Q: What does B1WC give for braggite PdPt3S4?
A: The calculated largest spacing between adjacent energy levels near the Fermi level is 1.195 eV and the calculated energy of the lowest unoccupied state relative to the highest occupied state is 1.195 eV.